DFT results

Cd-doped InP (1×10¹⁵ cm⁻³) by VASP (r2SCAN) => Eb 50.3 meV, RMS radius 2.34 nm
Zn-doped InP (9×10¹⁴ cm⁻³) under +0.53% strain by effective-mass theory with HSE06 parameters and dopant level => Eb 36.7 meV, RMS radius 2.73 nm
Mg-doped GaP (1×10¹³ cm⁻³) under +0.5% strain by effective-mass theory with HSE06 parameters and dopant level => Eb 44.6 meV, RMS radius 2.51 nm
+0.08%-strained Si with [As] = 5.7 × 10¹⁴ cm⁻³ by effective-mass theory with HSE06 parameters and dopant level => Eb 35.5 meV, RMS radius 3.05 nm